Crystal  Symmetry  Case  Functional  a_iso(¹¹B) [MHz]  A_dip(¹¹B) (A∥ = A_iso + 2A_dip) [MHz]  Nuclear quadrupole coupling constant of ¹¹B [MHz]  Voronoi spin population of the atom [electrons]
h-BN  P63/mmc  Mg on B's site next to a vacancy of N, at the measured lattice, charge -1, spin 1/2, about Cs symmetry, nucleus: B with 2 N at 1.46 to 1.55 Å, with the most spin, mean of 2 alike  PBEsol on HSE06 geometries  15.0  15.4  1.92  0.262